Calculated properties

r²SCAN run on Sc2S [P63/mmc] (remark: the magnetic order is undecided) finished: total magnetic moment per atom = 0.48 μB per atom
r2SCANh run on Ag40GaSb7S32 [Cm, no. 8] finished: total magnetic moment per atom = 0.00 μB per atom
r2SCANh run on TlCu15Zn8Ge8S32 [P-4, no. 81] finished: total magnetic moment per atom = 0.00 μB per atom
r2SCANh run on Cu16InAl15Se16S16 [C2, no. 5] finished: total magnetic moment per atom = 0.00 μB per atom
B3LYP run on Ca7CuZn24O32 [P1, no. 1] (remark: the magnetic order is undecided) finished: total magnetic moment per atom = 0.02 μB per atom
r2SCAN+rVV10 run on La2ZnBi4 [P-4m2] finished: total magnetic moment per atom = 0.00 μB per atom
r²SCAN run on NaSc3(H2PO3)6(HPO3)2 [P-1, no. 2] finished: total magnetic moment per atom = 0.00 μB per atom
r2SCAN+rVV10 run on tetradymite-type Sb2Te2Se [R-3m] finished: total magnetic moment per atom = 0.00 μB per atom
r²SCAN run on Zn15PtO16 [Cm, no. 8] finished: total magnetic moment per atom = 0.06 μB per atom
HSE run on BaCo4O8 [R-3m, no. 166] finished: total magnetic moment per atom = 0.00 μB per atom
r2SCANh run on Sr7Mg16PdP16 [Cm, no. 8] (remark: the magnetic order is undecided) finished: total magnetic moment per atom = 0.00 μB per atom
r²SCAN run on RbPrO2 [R-3m, no. 166] (remark: 4f moments left out) finished: total magnetic moment per atom = 0.00 μB per atom
r²SCAN run on La3CoGe3 [Imm2, no. 44] finished: total magnetic moment per atom = 0.04 μB per atom
HSE run on SrGaO(BO3) [Pnma] finished: total magnetic moment per atom = 0.00 μB per atom
r²SCAN run on HfAu2 [I4/mmm, no. 139] (remark: the magnetic order is undecided) finished: total magnetic moment per atom = 0.06 μB per atom
r²SCAN run on AgCuSe2 [C2/m] finished: total magnetic moment per atom = 0.00 μB per atom
r²SCAN run on SmHfF7 [P21, no. 4] (remark: 4f moments left out) finished: total magnetic moment per atom = 0.00 μB per atom
r2SCAN+rVV10 run on gadolinium triiodide (GdI3) [C2/m, no. 12] finished: total magnetic moment per atom = 0.00 μB per atom
r2SCAN+rVV10 run on PbGe2I6 [R-3] finished: total magnetic moment per atom = 0.00 μB per atom
r2SCANh run on Ti12Sn3GeO32 [C2] finished: total magnetic moment per atom = 0.00 μB per atom
r2SCAN+U run on CsCoO2 [Cmce, no. 64] finished: total magnetic moment per atom = 0.00 μB per atom
DFT-LDA run on Bi2Ga2Te5 [P-3m1, no. 164] finished: total magnetic moment per atom = 0.00 μB per atom
r²SCAN run on Re2C [Pbcn, no. 60] finished: total magnetic moment per atom = 0.00 μB per atom
HSE06+D3 run on CdAlAsSe [Pca21, no. 29] finished: total magnetic moment per atom = 0.00 μB per atom
r²SCAN run on BaRh2P2 [I4/mmm] finished: total magnetic moment per atom = 0.00 μB per atom
r2SCAN+rVV10 run on Cu2MgSiSe2S2 [Pmn21, no. 31] finished: total magnetic moment per atom = 0.00 μB per atom
r²SCAN run on Ti3SnO8 [P2, no. 3] finished: total magnetic moment per atom = 0.00 μB per atom
r²SCAN run on scheelite-type barium molybdate(VI) finished: total magnetic moment per atom = 0.00 μB per atom
HSE run on FeGeAsO6 [P-31c, no. 163] finished: total magnetic moment per atom = 0.00 μB per atom
r²SCAN run on Y8FeNi7Bi8 [F-43m, no. 216] (remark: the magnetic order is undecided) finished: total magnetic moment per atom = 0.08 μB per atom
r²SCAN run on SrCa(O2)2 [C2/m, no. 12] finished: total magnetic moment per atom = 0.00 μB per atom
r2SCAN0 run on Hf7TiSn8F48 [Fm-3m, no. 225] finished: total magnetic moment per atom = 0.00 μB per atom